Relaxed structures from a DFT study of a single Al adatom on Al(111) with Ni in a quarter of its top layer

They can include metastable forms and reference structures, such as a clean host or a free molecule. Learned potentials proposed many of the starting structures, and made any amorphous part.

A clean slab (Al60Ni4), relaxed in r2SCAN+rVV10 with the first 32 atoms held:
64
Lattice="11.284 0 0 5.642 9.7722 0 0 0 22.4" pbc="T T F"
Al 1.411 0.814 2
Al 4.232 0.814 2
Al 7.053 0.814 2
Al 9.874 0.814 2
Al 2.821 3.257 2
Al 5.642 3.257 2
Al 8.463 3.257 2
Al 11.284 3.257 2
Al 4.232 5.701 2
Al 7.053 5.701 2
Al 9.874 5.701 2
Al 12.695 5.701 2
Al 5.642 8.144 2
Al 8.463 8.144 2
Al 11.284 8.144 2
Al 14.105 8.144 2
Al 2.821 1.629 4.303
Al 5.642 1.629 4.303
Al 8.463 1.629 4.303
Al 11.284 1.629 4.303
Al 4.232 4.072 4.303
Al 7.053 4.072 4.303
Al 9.874 4.072 4.303
Al 12.695 4.072 4.303
Al 5.642 6.515 4.303
Al 8.463 6.515 4.303
Al 11.284 6.515 4.303
Al 14.105 6.515 4.303
Al 7.053 8.958 4.303
Al 9.874 8.958 4.303
Al 12.695 8.958 4.303
Al 15.515 8.958 4.303
Al 4.231 2.443 6.502
Al 9.873 2.443 6.502
Al 7.053 7.329 6.502
Al 12.695 7.329 6.502
Al 0.01 0.006 6.572
Al 2.811 0.006 6.572
Al 5.652 0.006 6.572
Al 8.453 0.006 6.572
Al 1.411 2.431 6.572
Al 7.053 2.431 6.572
Al 2.831 4.892 6.572
Al 5.632 4.892 6.572
Al 8.473 4.892 6.572
Al 11.274 4.892 6.572
Al 4.231 7.317 6.572
Al 9.874 7.317 6.572
Ni 1.411 0.814 8.439
Ni 7.053 0.814 8.439
Ni 4.232 5.701 8.439
Ni 9.874 5.701 8.439
Al 4.231 0.83 8.8
Al 9.873 0.83 8.8
Al 2.834 3.25 8.8
Al 5.629 3.25 8.8
Al 8.476 3.25 8.8
Al 11.271 3.25 8.8
Al 7.053 5.716 8.8
Al 12.695 5.716 8.8
Al 5.655 8.136 8.8
Al 8.45 8.136 8.8
Al 11.297 8.136 8.8
Al 14.092 8.136 8.8

A clean slab (Al60Ni4), relaxed in PBEsol with the first 32 atoms held:
64
Lattice="11.3542 0 0 5.6771 9.833 0 0 0 22.5393" pbc="T T F"
Al 1.419 0.819 2.012
Al 4.258 0.819 2.012
Al 7.096 0.819 2.012
Al 9.935 0.819 2.012
Al 2.839 3.278 2.012
Al 5.677 3.278 2.012
Al 8.516 3.278 2.012
Al 11.354 3.278 2.012
Al 4.258 5.736 2.012
Al 7.096 5.736 2.012
Al 9.935 5.736 2.012
Al 12.774 5.736 2.012
Al 5.677 8.194 2.012
Al 8.516 8.194 2.012
Al 11.354 8.194 2.012
Al 14.193 8.194 2.012
Al 2.838 1.639 4.33
Al 5.677 1.639 4.33
Al 8.516 1.639 4.33
Al 11.354 1.639 4.33
Al 4.258 4.097 4.33
Al 7.096 4.097 4.33
Al 9.935 4.097 4.33
Al 12.774 4.097 4.33
Al 5.677 6.555 4.33
Al 8.516 6.555 4.33
Al 11.354 6.555 4.33
Al 14.193 6.555 4.33
Al 7.096 9.014 4.33
Al 9.935 9.014 4.33
Al 12.774 9.014 4.33
Al 15.612 9.014 4.33
Al 4.258 2.458 6.528
Al 9.935 2.458 6.528
Al 7.096 7.375 6.528
Al 12.774 7.375 6.528
Al 0.011 0.006 6.603
Al 2.828 0.006 6.603
Al 5.688 0.006 6.603
Al 8.505 0.006 6.603
Al 1.419 2.446 6.603
Al 7.096 2.446 6.603
Al 2.849 4.923 6.603
Al 5.667 4.923 6.603
Al 8.526 4.923 6.603
Al 11.344 4.923 6.603
Al 4.258 7.363 6.603
Al 9.935 7.363 6.603
Ni 1.419 0.819 8.448
Ni 7.096 0.819 8.448
Ni 4.258 5.736 8.448
Ni 9.935 5.736 8.448
Al 4.258 0.837 8.833
Al 9.935 0.837 8.833
Al 2.854 3.269 8.833
Al 5.662 3.269 8.833
Al 8.531 3.269 8.833
Al 11.339 3.269 8.833
Al 7.096 5.754 8.833
Al 12.774 5.754 8.833
Al 5.692 8.185 8.833
Al 8.5 8.185 8.833
Al 11.37 8.185 8.833
Al 14.177 8.185 8.833

A clean slab (Al60Ni4), relaxed in PBEsol with the first 32 atoms held:
64
Lattice="11.3542 0 0 5.6771 9.833 0 0 0 22.5393" pbc="T T F"
Al 1.419 0.819 2.012
Al 4.258 0.819 2.012
Al 7.096 0.819 2.012
Al 9.935 0.819 2.012
Al 2.839 3.278 2.012
Al 5.677 3.278 2.012
Al 8.516 3.278 2.012
Al 11.354 3.278 2.012
Al 4.258 5.736 2.012
Al 7.096 5.736 2.012
Al 9.935 5.736 2.012
Al 12.774 5.736 2.012
Al 5.677 8.194 2.012
Al 8.516 8.194 2.012
Al 11.354 8.194 2.012
Al 14.193 8.194 2.012
Al 2.838 1.639 4.33
Al 5.677 1.639 4.33
Al 8.516 1.639 4.33
Al 11.354 1.639 4.33
Al 4.258 4.097 4.33
Al 7.096 4.097 4.33
Al 9.935 4.097 4.33
Al 12.774 4.097 4.33
Al 5.677 6.555 4.33
Al 8.516 6.555 4.33
Al 11.354 6.555 4.33
Al 14.193 6.555 4.33
Al 7.096 9.014 4.33
Al 9.935 9.014 4.33
Al 12.774 9.014 4.33
Al 15.612 9.014 4.33
Al 9.93 2.459 6.526
Al 7.113 2.561 6.524
Al 5.658 4.851 6.471
Al 8.444 0.018 6.639
Al 4.258 2.449 6.618
Al 12.774 2.478 6.586
Al 11.46 4.932 6.604
Al 8.652 5.028 6.566
Al 4.243 7.348 6.589
Al 7.062 7.341 6.625
Al 12.84 7.311 6.627
Al 11.336 9.798 6.646
Al 16.936 9.81 6.557
Al 8.474 9.812 6.82
Al 3.169 4.833 7.889
Al 10.085 7.67 8.186
Ni 5.377 6.136 8.402
Ni 0.905 0.915 8.508
Ni 7.26 1.306 8.503
Ni 10.005 5.237 8.543
Al 5.748 3.555 8.845
Al 9.735 0.779 8.876
Al 11.368 3.201 8.876
Al 8.577 3.325 8.871
Al 2.79 2.355 9.012
Al 12.242 6.012 9.036
Al 7.763 6.107 9.022
Al 5.886 8.433 9.032
Al 12.694 8.82 8.989
Al 5 0.83 9.188
Al 14.753 7.207 9.263
Al 8.361 9.376 9.523

A clean slab (Al60Ni4), relaxed in RPBE with the first 32 atoms held:
64
Lattice="11.4993 0 0 5.7497 9.9587 0 0 0 22.8274" pbc="T T F"
Al 1.437 0.83 2.038
Al 4.312 0.83 2.038
Al 7.187 0.83 2.038
Al 10.062 0.83 2.038
Al 2.875 3.32 2.038
Al 5.75 3.32 2.038
Al 8.625 3.32 2.038
Al 11.499 3.32 2.038
Al 4.312 5.809 2.038
Al 7.187 5.809 2.038
Al 10.062 5.809 2.038
Al 12.937 5.809 2.038
Al 5.75 8.299 2.038
Al 8.624 8.299 2.038
Al 11.499 8.299 2.038
Al 14.374 8.299 2.038
Al 2.875 1.66 4.385
Al 5.75 1.66 4.385
Al 8.625 1.66 4.385
Al 11.499 1.66 4.385
Al 4.312 4.149 4.385
Al 7.187 4.149 4.385
Al 10.062 4.149 4.385
Al 12.937 4.149 4.385
Al 5.75 6.639 4.385
Al 8.624 6.639 4.385
Al 11.499 6.639 4.385
Al 14.374 6.639 4.385
Al 7.187 9.129 4.385
Al 10.062 9.129 4.385
Al 12.937 9.129 4.385
Al 15.812 9.129 4.385
Al 4.312 2.49 6.607
Al 10.062 2.49 6.607
Al 7.187 7.469 6.607
Al 12.937 7.469 6.607
Al 0.009 0.005 6.68
Al 2.866 0.005 6.68
Al 5.758 0.005 6.68
Al 8.616 0.005 6.68
Al 1.437 2.48 6.68
Al 7.187 2.48 6.68
Al 2.883 4.984 6.68
Al 5.741 4.984 6.68
Al 8.633 4.984 6.68
Al 11.491 4.984 6.68
Al 4.312 7.459 6.68
Al 10.062 7.459 6.68
Ni 1.437 0.83 8.568
Ni 7.187 0.83 8.568
Ni 4.312 5.809 8.568
Ni 10.062 5.809 8.568
Al 4.312 0.849 8.942
Al 10.062 0.849 8.942
Al 2.891 3.31 8.942
Al 5.734 3.31 8.942
Al 8.641 3.31 8.942
Al 11.483 3.31 8.942
Al 7.187 5.828 8.942
Al 12.937 5.828 8.942
Al 5.766 8.29 8.942
Al 8.608 8.29 8.942
Al 11.515 8.29 8.942
Al 14.358 8.29 8.942

A clean slab (Al60Ni4), relaxed in RPBE with the first 32 atoms held:
64
Lattice="11.4993 0 0 5.7497 9.9587 0 0 0 22.8274" pbc="T T F"
Al 1.439 0.833 2.038
Al 4.314 0.833 2.038
Al 7.189 0.833 2.038
Al 10.064 0.833 2.038
Al 2.877 3.323 2.038
Al 5.751 3.323 2.038
Al 8.626 3.323 2.038
Al 11.501 3.323 2.038
Al 4.314 5.812 2.038
Al 7.189 5.812 2.038
Al 10.064 5.812 2.038
Al 12.938 5.812 2.038
Al 5.751 8.302 2.038
Al 8.626 8.302 2.038
Al 11.501 8.302 2.038
Al 14.376 8.302 2.038
Al 2.877 1.663 4.385
Al 5.751 1.663 4.385
Al 8.626 1.663 4.385
Al 11.501 1.663 4.385
Al 4.314 4.152 4.385
Al 7.189 4.152 4.385
Al 10.064 4.152 4.385
Al 12.938 4.152 4.385
Al 5.751 6.642 4.385
Al 8.626 6.642 4.385
Al 11.501 6.642 4.385
Al 14.376 6.642 4.385
Al 7.189 9.132 4.385
Al 10.064 9.132 4.385
Al 12.938 9.132 4.385
Al 15.813 9.132 4.385
Al 5.689 0.067 6.63
Al 10.015 2.412 6.618
Al 7.159 2.52 6.605
Al 4.268 2.575 6.618
Al 8.618 4.943 6.605
Al 11.476 4.896 6.63
Al 5.79 4.995 6.605
Al 4.401 7.494 6.63
Al 7.283 7.471 6.618
Al 12.938 7.472 6.643
Al 2.881 0.032 6.66
Al 12.911 2.483 6.66
Al 5.774 9.943 6.66
Al 14.417 5.105 6.932
Al 10.149 7.375 6.932
Al 14.249 9.936 6.932
Ni 1.439 0.833 8.572
Ni 6.71 1.231 8.577
Ni 9.958 5.199 8.577
Ni 4.898 6.027 8.577
Al 10.171 0.708 9.001
Al 4.22 0.978 8.973
Al 8.544 3.089 8.965
Al 11.423 3.169 8.973
Al 2.714 3.292 9.001
Al 5.59 3.51 8.965
Al 7.432 5.858 8.965
Al 12.432 5.867 9.007
Al 14.582 7.836 9.007
Al 5.924 8.311 8.973
Al 8.681 8.457 9.001
Al 11.801 8.713 9.007
